Computed values

Within HSE06, BaCa5Si2O2 [Imm2] is found to have a calculated band gap of 0.52 eV.
Within LDA, InAl5N4As2 [R3] (under biaxial strain of +1.6% in the (0001) plane) is found to have a calculated band gap of 0.79 eV.
Within PBEsol, MgCdMn4Te6 [P3m1] (with the lattice vectors of MgCdZn4Te6) is found to have a calculated band gap of 0.00 eV.
full-Heusler TaFe2Al [Fm-3m] (under 4 GPa) was studied in LC-ωPBE, where its calculated band gap equals 6.43 eV.
RbRhO2 [R-3m] was studied in HSE06, where its calculated band gap equals 3.16 eV.
Ca2CdZn2Te5 [I-4m2] was studied in HSE06, where its calculated band gap equals 2.08 eV.
Cs4Cu4Te3Se [Cm] (-3% [100] uniaxial strain) was studied in optB86b-vdW, where its calculated band gap equals 1.64 eV.
Within RS-DDH+SOC, NaSr2LaS4 [P2/m] is found to have a calculated band gap of 3.13 eV.